Calculated properties

formula, case, functional, remark, "Franck–Condon level for the 0 → +1 charge change, measured up from the VBM of orthorhombic HfO2 [eV]", relaxation energy after the vertical transition from charge 0 to +1 [eV], configuration-coordinate difference ΔQ between the +1 and 0 charge states [amu^½ Å]
interstitial H near the interface of orthorhombic HfO2(100) on amorphous SiO2, "0.9 Å into the amorphous SiO2 from interface 1, bonded to 1 O at charge +1, bonded to 1 Si at charge -1", HSE06, "one site in one model; a metastable level; the H stays a proton, with its electrons on the stack's own atoms; this method missed its lab check; includes rebonding", 3.80, 1.97, 5.7